GGA-PBEsol predicts that Sc2In2GaN5 (R3m) (+3% uniaxial strain along [0001]) has an electron band mass of 0.34 m_0. r²SCAN predicts that BaCaSn2O6 (P4/mmm) (on the lattice of BaPbSn2O6) has an electron band mass of 0.21 m_0. GGA-PBEsol gives monoclinic YGa2N3 (C2/c) (using the YSc2N3 cell parameters) (remark: doubtful) a reciprocal of the direction-averaged inverse hole effective mass of 0.754 m_0. PBE+D4 gives In2GaAs3 (I-4m2) an average volume per atom of 26.8 Å³ per atom.